{"formula": "La4BBrCl4", "sg": "C2/m, no. 12", "xc": "r²SCAN+rVV10", "mean Bader basin volume (La) [Å³]": 24.2, "mean Bader basin volume (B) [Å³]": 24.7, "mean Bader basin volume (Br) [Å³]": 39.6, "mean Bader basin volume (Cl) [Å³]": 33.2}
{"formula": "AcRh2Al5", "sg": "Immm, no. 71", "xc": "DFT (r2SCAN)", "mean Bader basin volume (Ac) [Å³]": 25.4, "mean Bader basin volume (Rh) [Å³]": 34.7, "mean Bader basin volume (Al) [Å³]": 11.2}
{"formula": "ZrS (zirconium monosulfide)", "sg": "P4/nmm, no. 129", "xc": "DFT (r2SCAN)", "mean Bader basin volume (Zr) [Å³]": 14.7, "mean Bader basin volume (S) [Å³]": 21.3}
{"formula": "Ag3ZnIn", "sg": "P-1, no. 2", "xc": "DFT (r2SCAN)", "mean Bader basin volume (Ag) [Å³]": 18.3, "mean Bader basin volume (Zn) [Å³]": 13.9, "mean Bader basin volume (In) [Å³]": 19.2}
{"formula": "half-Heusler HfPtSn", "xc": "DFT (r2SCAN)", "mean Bader basin volume (Hf) [Å³]": 14.7, "mean Bader basin volume (Pt) [Å³]": 26.8, "mean Bader basin volume (Sn) [Å³]": 22.3}
{"formula": "HgCrBr3", "sg": "R-3, no. 148", "xc": "r²SCAN+U+rVV10", "mean Bader basin volume (Hg) [Å³]": 41.3, "mean Bader basin volume (Cr) [Å³]": 10.0, "mean Bader basin volume (Br) [Å³]": 31.7}
{"formula": "Pd7Pt", "sg": "Fm-3m, no. 225", "xc": "DFT (r2SCAN)", "mean Bader basin volume (Pd) [Å³]": 14.7, "mean Bader basin volume (Pt) [Å³]": 17.0}
{"formula": "AgPd5Se8", "sg": "F-43m, no. 216", "xc": "DFT (r2SCAN)", "mean Bader basin volume (Ag) [Å³]": 22.8, "mean Bader basin volume (Pd) [Å³]": 17.4, "mean Bader basin volume (Se) [Å³]": 24.0}
{"formula": "SrRhPtGe2", "sg": "I-4m2", "xc": "DFT (r2SCAN)", "mean Bader basin volume (Sr) [Å³]": 17.7, "mean Bader basin volume (Rh) [Å³]": 19.5, "mean Bader basin volume (Pt) [Å³]": 22.6, "mean Bader basin volume (Ge) [Å³]": 18.3}
{"formula": "Nd3Rh4Ge13", "sg": "Pm-3n, no. 223", "xc": "DFT (r2SCAN)", "mean Bader basin volume (Nd) [Å³]": 18.6, "mean Bader basin volume (Rh) [Å³]": 18.1, "mean Bader basin volume (Ge) [Å³]": 18.8}
{"formula": "Mg8Rh2In", "sg": "C2/m, no. 12", "xc": "DFT (r2SCAN)", "mean Bader basin volume (Mg) [Å³]": 8.7, "mean Bader basin volume (Rh) [Å³]": 52.2, "mean Bader basin volume (In) [Å³]": 53.4}
{"formula": "C20H10F8N2", "sg": "P21, no. 4", "xc": "r²SCAN+rVV10", "mean Bader basin volume (C) [Å³]": 9.0, "mean Bader basin volume (H) [Å³]": 5.6, "mean Bader basin volume (N) [Å³]": 14.9, "mean Bader basin volume (F) [Å³]": 15.1}
{"formula": "Rb2HfBr4F2", "sg": "C2/m, no. 12", "xc": "r²SCAN+rVV10", "mean Bader basin volume (Rb) [Å³]": 27.9, "mean Bader basin volume (Hf) [Å³]": 11.5, "mean Bader basin volume (Br) [Å³]": 37.0, "mean Bader basin volume (F) [Å³]": 17.8}
{"formula": "CaRhAs", "sg": "I41md, no. 109", "xc": "DFT (r2SCAN)", "mean Bader basin volume (Ca) [Å³]": 13.7, "mean Bader basin volume (Rh) [Å³]": 24.4, "mean Bader basin volume (As) [Å³]": 24.4}
{"formula": "CuMnWO6", "sg": "P42nm, no. 102", "xc": "r²SCAN+U", "mean Bader basin volume (Cu) [Å³]": 8.4, "mean Bader basin volume (Mn) [Å³]": 6.6, "mean Bader basin volume (W) [Å³]": 8.6, "mean Bader basin volume (O) [Å³]": 11.5}
{"formula": "ZrTi2ZnC", "sg": "P4/mmm, no. 123", "xc": "DFT (r2SCAN)", "mean Bader basin volume (Zr) [Å³]": 15.1, "mean Bader basin volume (Ti) [Å³]": 12.0, "mean Bader basin volume (Zn) [Å³]": 24.8, "mean Bader basin volume (C) [Å³]": 14.5}
{"formula": "Pd14PtBi", "sg": "Amm2, no. 38", "xc": "DFT (r2SCAN)", "mean Bader basin volume (Pd) [Å³]": 15.3, "mean Bader basin volume (Pt) [Å³]": 17.5, "mean Bader basin volume (Bi) [Å³]": 16.8}
{"formula": "RbTl2RuF8", "sg": "P2/m, no. 10", "xc": "DFT (r2SCAN)", "mean Bader basin volume (Rb) [Å³]": 27.2, "mean Bader basin volume (Tl) [Å³]": 32.7, "mean Bader basin volume (Ru) [Å³]": 9.4, "mean Bader basin volume (F) [Å³]": 16.1}
{"formula": "C14H28N12O10", "sg": "P-1", "xc": "r²SCAN+rVV10", "mean Bader basin volume (C) [Å³]": 5.6, "mean Bader basin volume (H) [Å³]": 3.2, "mean Bader basin volume (O) [Å³]": 16.2, "mean Bader basin volume (N) [Å³]": 14.9}
{"formula": "Mg3Ge2O5(OH)4", "sg": "P31m, no. 157", "xc": "r²SCAN+rVV10", "mean Bader basin volume (Mg) [Å³]": 4.6, "mean Bader basin volume (Ge) [Å³]": 7.8, "mean Bader basin volume (O) [Å³]": 16.2, "mean Bader basin volume (H) [Å³]": 2.5}
{"formula": "Fe5Co3", "sg": "Immm, no. 71", "xc": "DFT (r2SCAN)", "mean Bader basin volume (Fe) [Å³]": 11.2, "mean Bader basin volume (Co) [Å³]": 11.9}
{"formula": "Sc6Ga2Al", "sg": "Immm, no. 71", "xc": "DFT (r2SCAN)", "mean Bader basin volume (Sc) [Å³]": 16.0, "mean Bader basin volume (Ga) [Å³]": 29.7, "mean Bader basin volume (Al) [Å³]": 39.3}
{"formula": "BaPt4As6", "sg": "C2/c, no. 15", "xc": "DFT (r2SCAN)", "mean Bader basin volume (Ba) [Å³]": 23.2, "mean Bader basin volume (Pt) [Å³]": 21.8, "mean Bader basin volume (As) [Å³]": 18.5}
{"formula": "MoNi12Cu3", "sg": "P4/mmm, no. 123", "xc": "DFT (r2SCAN)", "mean Bader basin volume (Mo) [Å³]": 12.5, "mean Bader basin volume (Ni) [Å³]": 10.9, "mean Bader basin volume (Cu) [Å³]": 10.6}
{"formula": "CrUF6", "sg": "C2/m, no. 12", "xc": "r²SCAN+U", "mean Bader basin volume (Cr) [Å³]": 10.0, "mean Bader basin volume (U) [Å³]": 18.2, "mean Bader basin volume (F) [Å³]": 17.3}
{"formula": "Ta4Nb2W3", "sg": "P-3m1", "xc": "DFT (r2SCAN)", "mean Bader basin volume (Ta) [Å³]": 16.1, "mean Bader basin volume (Nb) [Å³]": 15.5, "mean Bader basin volume (W) [Å³]": 19.6}
{"formula": "C15H19ClO3", "sg": "P-1, no. 2", "xc": "r²SCAN+rVV10", "mean Bader basin volume (C) [Å³]": 9.1, "mean Bader basin volume (H) [Å³]": 6.7, "mean Bader basin volume (O) [Å³]": 16.3, "mean Bader basin volume (Cl) [Å³]": 30.1}
{"formula": "CuFeAlO4", "sg": "P4122, no. 91", "xc": "r²SCAN+U", "mean Bader basin volume (Cu) [Å³]": 10.6, "mean Bader basin volume (Fe) [Å³]": 7.5, "mean Bader basin volume (Al) [Å³]": 3.2, "mean Bader basin volume (O) [Å³]": 12.1}
{"formula": "BiSb2Te3", "sg": "P-3m1", "xc": "r²SCAN+rVV10", "mean Bader basin volume (Bi) [Å³]": 27.2, "mean Bader basin volume (Sb) [Å³]": 29.6, "mean Bader basin volume (Te) [Å³]": 37.7}
{"formula": "Fe2Cr3O12", "sg": "Pbcn, no. 60", "xc": "r²SCAN+U", "mean Bader basin volume (Fe) [Å³]": 7.4, "mean Bader basin volume (Cr) [Å³]": 7.3, "mean Bader basin volume (O) [Å³]": 16.6}
{"formula": "AlSiO3", "sg": "P-31m", "xc": "DFT (r2SCAN)", "mean Bader basin volume (Al) [Å³]": 3.1, "mean Bader basin volume (Si) [Å³]": 7.5, "mean Bader basin volume (O) [Å³]": 14.3}
{"formula": "PbCuInCl6", "sg": "P-31c, no. 163", "xc": "r²SCAN+rVV10", "mean Bader basin volume (Pb) [Å³]": 24.6, "mean Bader basin volume (Cu) [Å³]": 11.9, "mean Bader basin volume (In) [Å³]": 13.7, "mean Bader basin volume (Cl) [Å³]": 29.2}